vdW-DF gives Hf₄Pd₂AgAu₅ (space group I4mm) (ordering with I4mm symmetry, 50% of pairs unlike) (remark: doubtful: it includes the strain energy of another functional's geometry) an energy relative to the I4mm order with 40% unlike pairs of -2.487 meV/atom.